{"formula": "a-Al₂O₃ (7.2 OH/nm²)", "case": "inhibitor layer of pentanenitrile (bound by BuCN + H* → C5H10N*), 1.11 nm² cell, 0.9 molecules per nm²", "xc": "r²SCAN+rVV10", "remark": "one patch of a glass that a learned potential made; sensitive to the site; the slab has a lower form; this layer may not form", "absolute energy of the slab's highest occupied level (vs. vacuum) [eV]": -6.56, "slab CBM vs. vacuum [eV]": -2.44}
{"formula": "Si(100)-(2×1) surface with one OH and one H per dimer and all OH groups aligned on one side of the row", "case": "full inhibitor layer of (dimethylamino)trimethylsilane (bound by SiMe3(NMe2) + H* → SiC3H9* + C2H7N), 1.18 nm² cell, 3.4 molecules per nm²", "xc": "r²SCAN+rVV10", "absolute energy of the slab's highest occupied level (vs. vacuum) [eV]": -4.52, "slab CBM vs. vacuum [eV]": -2.99}
{"formula": "amorphous Si₃N₄ with surface densities of 4.3 NH₂ and 4.3 NH per nm²", "case": "inhibitor layer of butylamine (bound by BuNH2 → C4H11N*), 1.16 nm² cell, 0.9 molecules per nm²", "xc": "r²SCAN+rVV10", "remark": "one patch of a glass that a learned potential made; sensitive to the site; the slab has a lower form", "absolute energy of the slab's highest occupied level (vs. vacuum) [eV]": -4.22, "slab CBM vs. vacuum [eV]": -0.51}
{"formula": "amorphous SiO₂ with a surface Si-CH₃ density of 4.1 nm⁻²", "case": "etch step (*O)3Si(CH3) + HF(g) + NH3(g) → (*O)2SiF(CH3) + *OH + NH3(g) (HF breaking the Si-O back bond, with NH3 as the proton's relay), at the Si that starts bonded to O at 1.62, O at 1.64, O at 1.67 and C at 1.85 Å, whose 1.62 Å bond breaks, 1.45 nm² cell", "xc": "r²SCAN+rVV10", "remark": "may include the release of crowding strain; one patch of a glass that a learned potential made; one site of one small amorphous model", "top of the slab's occupied states relative to vacuum at the end of the step, with any evolved gas removed [eV]": -6.86, "lowest unoccupied orbital energy ε_LUMO of the slab relative to E_vac (post-step, any volatile product removed) [eV]": -1.12, "dipole moment change Δμz per cell (z pointing out of the surface, after minus before the step, any volatile product removed) [e Å]": 0.04}
{"formula": "fluorinated rutile SnO2(110), with 4.7 terminal F and 4.7 bridging F per nm²", "case": "etch step *SnF + *O + HF(g) + HF(g) → *SnF-F + *O-H + HF(g) (HF splitting its H-F bond over SnF and O, with a second HF as the proton's relay), 1.29 nm² cell", "xc": "r²SCAN+rVV10", "remark": "sensitive to the slab's thickness", "slab HOMO energy vs. vacuum before the reaction step [eV]": -9.97, "vacuum-referenced lowest unoccupied eigenvalue of the slab prior to the step [eV]": -7.81}
{"formula": "AlN(0001) with 75% of the top-layer Al atoms terminated by OH and 25% by H₂O", "case": "etch step *Al + *OH + HF(g) + H2O(g) → *Al-F + H2O(g) + H2O(g) (HF turning OH into H2O, with H2O as the proton's relay), 1.00 nm² cell", "xc": "r²SCAN+rVV10", "remark": "one edge is a state of the slab's back; the polar slab has an unscreened field; the surface is metastable, as it has a lower form", "slab HOMO energy vs. vacuum before the reaction step [eV]": -6.93, "vacuum-referenced lowest unoccupied eigenvalue of the slab prior to the step [eV]": -3.46}
{"formula": "a-HfO₂ (6.7 OH/nm²)", "case": "full inhibitor layer of trimethylamine (bound by NMe3 → NMe3*), 1.19 nm² cell, 1.7 molecules per nm²", "xc": "r²SCAN+rVV10", "remark": "one more molecule would fit; one patch of a glass that a learned potential made; this layer may not form", "absolute energy of the slab's highest occupied level (vs. vacuum) [eV]": -5.06, "slab CBM vs. vacuum [eV]": -0.74}
{"formula": "initially bare Ge(100), with buckled dimers (p(2×2)), after adsorbing 1.6 H per nm²", "case": "1.28 nm² cell", "xc": "HSE06//r²SCAN+rVV10", "remark": "r2SCAN+rVV10 missed its lab check on level shifts", "E_HOMO of the slab (vs. vacuum level) [eV]": -5.08, "LUMO level of the slab relative to vacuum [eV]": -4.26}
{"formula": "H-covered InP(001)-2×2", "case": "reaction P2(g) → P2* (adsorption of a growth species), one H on each dimer, 1.39 nm² cell", "xc": "r²SCAN+rVV10", "remark": "its k-points omit Γ, so the gap may be too wide", "highest occupied level of the slab (before adsorption, relative to vacuum) [eV]": -5.05, "lowest unoccupied level of the slab (before adsorption, relative to vacuum) [eV]": -3.59, "highest occupied level of the slab (with the molecule adsorbed, relative to vacuum) [eV]": -5.19, "lowest unoccupied level of the slab (with the molecule adsorbed, relative to vacuum) [eV]": -3.94}
{"formula": "2D MoS₂ (one monolayer thick) after swapping 11.5 S atoms per square nanometre for Cl", "case": "1.40 nm² cell", "xc": "r²SCAN+rVV10", "E_HOMO of the slab (vs. vacuum level) [eV]": -4.64, "LUMO level of the slab relative to vacuum [eV]": -3.86}
{"formula": "a-Ta₂O₅ (4.7 OH/nm²)", "case": "full inhibitor layer of ethanol (bound by EtOH + OH* → C2H5O* + H2O), 1.27 nm² cell, 4.7 molecules per nm²", "xc": "r²SCAN+rVV10", "remark": "one patch of a glass that a learned potential made; the slab has a lower form", "absolute energy of the slab's highest occupied level (vs. vacuum) [eV]": -5.90, "slab CBM vs. vacuum [eV]": -2.27}
{"formula": "clean (101) surface of anatase TiO₂ with 1.7 O nm⁻² exchanged for F at a ratio of 2 F per O", "case": "1.16 nm² cell", "xc": "r²SCAN+rVV10", "E_HOMO of the slab (vs. vacuum level) [eV]": -8.47, "LUMO level of the slab relative to vacuum [eV]": -5.71}